PBEsol on r2SCAN+rVV10 geometries gives a wurtzite Al0.67Sc0.33N(0001) capacitor with short-circuited Pt(111) electrodes (12 cation planes thick, ordered alloy with zigzag chains of the rarer cation, fcc Pt strained to fit the film, abrupt single-domain model) (remark: the same calculation in HSE06 missed its lab check) an n-type Schottky barrier with polarisation pointing away from the interface of 1.54 eV, an electron barrier Φe at the interface with positive bound polarization charge of 1.85 eV, a hole SBH at the interface on the tail side of the polarization vector of 1.29 eV and a hole Schottky barrier height with polarization pointing toward the interface of 0.98 eV.
scalar-relativistic PBE0 gives an isolated pair of neutral F and Tc atoms (lowest electronic state found, relative to the separate atoms) (remark: not checked against measurements) an interatomic potential energy U(r) at r = 1.1 Å of 25.63 eV, an interatomic potential energy U(r) at r = 1.2 Å of 14.15 eV, an interatomic potential energy U(r) at r = 1.3 Å of 6.975 eV, an interatomic potential energy U(r) at r = 1.4 Å of 1.733 eV, an interatomic potential energy U(r) at r = 1.5 Å of -1.401 eV and an interatomic potential energy U(r) at r = 1.6 Å of -3.153 eV.
rev-vdW-DF2 predicts that an ordered monolayer of the phosphonic acid C6H6F9O3P (R-PO(OH)2 → RPO3H* + H*, R = 1H,1H,2H,2H-perfluorohexyl, H* on a surface anion) on pristine (0001) face of the α polymorph of Al2O3 (2.56 molecules per nm², 1 per cell) (remark: this kind of calculation missed its lab check; such tilts were far too large; protons moved, so the layer isn't quite the equation's product; includes a rearrangement of the surface) has an inclination of the molecular tails to the surface normal of 62 degrees.
r2SCAN predicts that Au on Cu's site at the coherent twin boundary on (111) in Cu (Fm-3m) (remark: not checked against measurements) has a segregation energy at the site closest to the fault plane (negative = bound) of -0.011 eV.
HSE06 (partly with r2SCAN force constants) + T-matrix and Boltzmann transport gives a boron-for-zinc substitution in ZnSe (zinc selenide) (1E20 defects/cc, defect charge +1, free-carrier scattering off) (remark: the same calculation in r2SCAN missed its lab check on dopants that give free carriers; the defect's scattering is probably a little low) an average rate of phonon scattering by defects at 0.5 THz of 0.037 ns⁻¹, an average rate of phonon scattering by defects at 1 THz of 0.86 ns⁻¹, an average rate of phonon scattering by defects at 1.5 THz of 7.8 ns⁻¹, an average rate of phonon scattering by defects at 2 THz of 33 ns⁻¹ and an average rate of phonon scattering by defects at 3 THz of 76 ns⁻¹.
r2SCAN+rVV10 predicts that the reaction RuCp2 → Ru(C5H5)* + C5H5* (RuCp2 = bis(cyclopentadienyl)ruthenium) on wurtzite-structure (B4) CoO(0001) with 5.7 bridging OH per nm², standing in for the native oxide of cobalt (1.40 nm² cell) has a Ru–O bond length of the newly formed bond in the product of 2.05 Å and a C–Co bond length of the newly formed bond in the product of 2.18 Å.
LDA gives calcium-doped Hf0.5Zr0.5O2, monoclinic P21/c polymorph, 3.12% cation-site substitution, 1.56% of O sites vacant as compensation (clamped to the polar phase's (111) plane at +1% biaxial strain, in its own lowest orientation, one quasi-random Zr16Hf15CaO63 cell) (remark: not checked against measurements) an orientationally averaged static dielectric constant, clamped cell of 19.3, an out-of-plane static dielectric constant (constant strain, long axis ~55° and twofold axis ~55° from the film normal, normal inside the obtuse angle) of 20.5, a ⟨ε∞⟩ of 5.27, a minimum principal value of the static relative permittivity tensor at fixed strain of 17.1, an intermediate principal clamped static permittivity ε^S of 19.8 and a highest principal static relative permittivity at constant strain of 21.1.
HISS predicts that a single H trapped at an O vacancy in amorphous Ga–Zn–O with an Ga:Zn cation ratio of 5:1 (remark: a learned potential made the glass; not checked against measurements) has a standard deviation over sites of the lowest single-hop barrier, charge +1, from H on metal to a hydroxyl of 0.29 eV and a spread (1σ) over sites in the smallest single-hop diffusion barrier of H among the cations, charge state +1 of 0.58 eV.
r2SCAN gives near-interfacial V_O in an amorphous Al2O3/InGaZn4O7 bilayer, both layers amorphous (2.1 Å into the amorphous Al2O3 from interface 2, at a site bonded to 3 Al, Fermi level at the VBM of amorphous InGaZn4O7, against O2 molecules) (remark: one site in one model; not converged with the cell's size; not checked against measurements) a formation energy for a defect charge of +1 of 4.75 eV and a formation energy for a defect charge of 0 of 6.08 eV.
r2SCAN+rVV10//rev-vdW-DF2 gives CN adsorbed on Si-terminated tetragonal MoSi2(112) (1.24 nm² cell) (remark: not checked against measurements) an average formation energy per adsorbate at a coverage of 0.8 nm⁻², relative to gas-phase CH4, NH3 and H2 of 2.62 eV, an average formation energy per adsorbate at a coverage of 3.2 nm⁻², relative to gas-phase CH4, NH3 and H2 of 2.79 eV and an average formation energy per adsorbate at a coverage of 4.8 nm⁻², relative to gas-phase CH4, NH3 and H2 of 2.86 eV.
PBEsol on r2SCAN geometries predicts that vacancy-assisted Ru migration in TaN (P-6m2) (on Ta's site, paired with a vacancy of Ta) (remark: the same calculation in r2SCAN missed its lab check) has an Ea for diffusion at constant cv of 2.60 eV.
optB88-vdW//rev-vdW-DF2 gives SiHCl on the Sc/Si-terminated ScSi(010) surface (c < a < b setting) (remark: the same calculation in rev-vdW-DF2 missed its lab check; some starts fell apart, so it may be short-lived) an E_f [SiH4(g)/HCl(g)/H2(g) reference] of -1.66 eV.
r2SCAN-D4//ωB97X-D3(BJ) predicts that the gas-phase electron-impact dissociative ionization Ga(OH)3 + e⁻ → OH⁺ + Ga(OH)2 + 2e⁻ (remark: not checked against measurements) has a thermodynamic energy threshold E_thr at 0 K of 17.13 eV.
r2SCAN gives P(O) in monoclinic HfO2 (on the O site with 3 Hf neighbours at a mean 2.08 Å, net spin 1 μB at charge +6 and 0 μB at charge +5, in a metastable form at charge +5) (remark: it has rearranged away from the named sites; one charge is never the lowest (negative U); an unsure charge correction; such energies were too low in their lab check) a vertical emission energy for radiative electron capture at charge state +6 of 1.90 eV.
rev-vdW-DF2 predicts that atomic N on NH-precovered Rh(111) (4.0 NH/nm²) (1.01 nm² cell) has a shortest N–Rh bond length between adsorbate and surface of 1.90 Å.
rev-vdW-DF2//r2SCAN+rVV10 predicts that SiH2I2 adsorbed on fluorinated β-Ga2O3(010), with 2.9 terminal F and 8.7 bridging F per nm² (coverage 0.73 per nm², intact) (remark: not checked against measurements; the surface is metastable, as it has a lower form; at best metastable, as a reacted form is lower in r2SCAN+rVV10) has an adsorption energy (negative if bound) of -0.93 eV.